DFT results

Crystal	Case	Theory	Remark	Result	observed
gas-phase reaction MoCl5 + SiH4 → MoHCl4 + SiH3Cl	-	transition-state theory on ωB97M(2)//PBE0-D3(BJ)	not checked against measurements	log10 of the rate per molecule in s⁻¹ under 100 Pa of the co-reactant (200 °C) -3.4; log10 of the rate per molecule in s⁻¹ under 100 Pa of the co-reactant (300 °C) -2.3; log10 of the rate per molecule in s⁻¹ under 100 Pa of the co-reactant (400 °C) -1.5	-
α-divanadium pentoxide	-	optB88-vdW//rev-vdW-DF2	not checked against measurements; has imaginary modes	formation energy -2.48 eV per atom	formation enthalpy = -1600 kJ/mol, or -2.37 eV/atom (298 K)
O-deficient site (V_O) with added F close to the a-HfO2/a-InGaZnO4 interface	at a depth of 5.7 Å in amorphous HfO2 from interface 1	r²SCAN	one site in one model; a lower structure may be missing; not checked against measurements	passivation reaction energy (negative if exothermic) exchanging atoms with F2 molecules (Fermi level at mid-gap of amorphous InGaZnO4) -3.10 eV; passivation reaction energy (negative if exothermic) from HF, releasing 1/2 H2 (Fermi level at mid-gap of amorphous InGaZnO4) -0.28 eV	-
Pt adatom on bare GaN(10-10)	-	PBEsol	the same calculation in r2SCAN+rVV10 missed its lab check on metal adatoms	adsorption energy from the free atom (negative if bound) -4.233 eV	-
hydrogen-covered silicon (001)-2×1 surface with its in-plane lattice parameter changed by −1.5%	reaction PH3(g) + H* → PH2* + H2(g) (exchange with a surface group; the two bonds swap partners) at a surface Si atom, 2.29 nm² supercell	transition-state theory on RPBE//r2SCAN+rVV10	not checked against measurements	log10 of the rate of crossing the barrier in s⁻¹ (from the gas at 1 Torr, per free site, 400 °C) -14.5; log10 of the rate of crossing the barrier in s⁻¹ (from the gas at 1 Torr, per free site, 600 °C) -10.4; log10 of the rate of crossing the barrier in s⁻¹ (from the gas at 1 Torr, per free site, 800 °C) -7.8; log10 of the rate of crossing the barrier in s⁻¹ (from the gas at 1 Torr, per free site, 1000 °C) -6.0	-
surface step CCHCHCHCHC(ads) → CHCHCHC(ads) + CHC(ads) on CsCl-structured RuSi(110) with mixed Ru/Si termination	-	optB88-vdW//rev-vdW-DF2	the same calculation in rev-vdW-DF2 missed its lab check	activation barrier from the adsorbed reactant 1.28 eV	-
an adlayer of atomic Sc on Al/Sc-terminated Al3Sc(111)	1.16 nm² cell	r2SCAN+rVV10//rev-vdW-DF2	not checked against measurements; at best metastable in rev-vdW-DF2; lies above a mixture of thinner and denser layers in rev-vdW-DF2; the program warned about an electronic state	mean formation energy per adsorbate (12.1 per nm², against Sc(s)) 0.18 eV	-
bare Ru(0001) versus amorphous HfO2 with 6.7 OH per nm²	initial uptake of HfCl4 after the inhibitor benzaldehyde (100 Pa; a full layer wherever it stays), precursor at 10 Pa	transition-state theory on rev-vdW-DF2//r2SCAN+rVV10 (no better than guessing on published processes)	this method missed its lab check on sticking probabilities; first steps on ideal surfaces, not a film's selectivity; one patch of a glass that a learned potential made; the limits are for a further step that takes 1 s or no time; this approach missed its lab check on selectivity; uptake on HfO2 may be too high; uptake on Ru(0001) may be too high	lower limit of log10 of the uptake rate on Ru(0001) over that on HfO2 (250 °C) -8.2; lower limit of log10 of the uptake rate on Ru(0001) over that on HfO2 (350 °C) -9.6; upper limit of log10 of the uptake rate on Ru(0001) over that on HfO2 (250 °C) -6.1; upper limit of log10 of the uptake rate on Ru(0001) over that on HfO2 (350 °C) -5.9	-